Computed values

| Crystal | Space group | System | Theory | Remark | Result |
|---|---|---|---|---|---|
| V3PdZn8 | #123 | - | DFT-PBEsol | not the ground state; doubtful | near-Fermi-level density of states (DOS, window half-width ≈ 0.4 eV) 0.654 states/eV per atom; near-EF spin polarization 14.11 %; maximum local spin moment 1.549 μB |
| CuAu-type IrNb | - | - | TPSS | - | near-Fermi-level density of states (DOS, window half-width ≈ 0.4 eV) 0.801 states/eV per atom |
| orthorhombic tungsten(IV) telluride | - | -2.4% (001) biaxial strain | DFT (LDA) | - | near-Fermi-level density of states (DOS, window half-width ≈ 0.4 eV) 0.256 states/eV per atom |
| ZrSSe | #156 | - | PBE+D3(BJ) | - | near-Fermi-level density of states (DOS, window half-width ≈ 0.4 eV) 0.272 states/eV per atom |
| TiW2NbO8 | #10 | +1% (010) biaxial strain | DFT-PBE | - | near-Fermi-level density of states (DOS, window half-width ≈ 0.4 eV) 0.476 states/eV per atom |
| Co2Si-type dinickel germanide | - | - | PW91 | - | near-Fermi-level density of states (DOS, window half-width ≈ 0.4 eV) 0.496 states/eV per atom |
| Sn7Si5 | #8 | - | r2SCAN+rVV10 | - | near-Fermi-level density of states (DOS, window half-width ≈ 0.4 eV) 0.062 states/eV per atom |
| VNbC2 | #74 | - | DFT-PBE | - | near-Fermi-level density of states (DOS, window half-width ≈ 0.4 eV) 0.497 states/eV per atom; energy relative to the R-3m ordering 16.65 meV atom⁻¹ |
| TaMo3S6Se2 | #6 | +1% (001) biaxial strain | optB88-vdW | doubtful | near-Fermi-level density of states (DOS, window half-width ≈ 0.4 eV) 0.246 states/eV per atom |
| Mn2PCl | #8 | - | r2SCAN+rVV10 | - | near-Fermi-level density of states (DOS, window half-width ≈ 0.4 eV) 0.417 states/eV per atom; maximum local spin moment 3.777 μB |
| W5Mo2N7 | #187 | [0001], [11-20] shear strain component = +1.5% | r2SCAN+rVV10 | - | near-Fermi-level density of states (DOS, window half-width ≈ 0.4 eV) 0.506 states/eV per atom |
| Ti2CN | #12 | ordered R-3m structure | SCAN | - | near-Fermi-level density of states (DOS, window half-width ≈ 0.4 eV) 0.299 states/eV per atom |
| Ta4Pb4C5Ge3 | P3m1 | - | rev-vdW-DF2 | - | near-Fermi-level density of states (DOS, window half-width ≈ 0.4 eV) 0.545 states/eV per atom |
| GeBiSbTe4 | C2/m | +2% biaxial strain in the (001) plane | DFT-PBEsol | doubtful: the average over energy may be far from the value at the Fermi level itself, and can even change the other way | near-Fermi-level density of states (DOS, window half-width ≈ 0.4 eV) 0.445 states/eV per atom |
| MnPBr | Pca21 | spins ferromagnetic | DFT-r2SCAN | - | near-Fermi-level density of states (DOS, window half-width ≈ 0.4 eV) 0.289 states/eV per atom; near-EF spin polarization 59.71 %; maximum local spin moment 3.409 μB |
| BaPb3 | #166 | (0001) plane strained biaxially by -2.25%, remaining dimensions unchanged | DFT-r2SCAN | - | near-Fermi-level density of states (DOS, window half-width ≈ 0.4 eV) 0.458 states/eV per atom; avg. in-plane stress (+ = tension) -1.878 GPa |